Simulation summary

## SrNi₂FeP₃O₁₂ in #74
r2SCAN+U results
quadrupole coupling size (Ni): 1.94 MHz
highest NQR line (Ni): 0.972 MHz
field gradient Vzz (Fe): 7.45 ×10²¹ V/m²
field gradient's asymmetry (Fe): 0.53

## RhPdTeO₆ in #163
r²SCAN results
quadrupole coupling size (O): 9.05 MHz
highest NQR line (O): 2.63 MHz

## CoNi₂Li₃O₆ in #12
r2SCAN+U results
quadrupole coupling size (Co): 40.4 MHz
highest NQR line (Co): 8.59 MHz

## SnIn₂ZnBa in #44
r²SCAN results
quadrupole coupling size (Zn): 4.40 MHz
highest NQR line (Zn): 1.28 MHz
field gradient Vzz (Sn): -14.5 ×10²¹ V/m²
field gradient's asymmetry (Sn): 0.41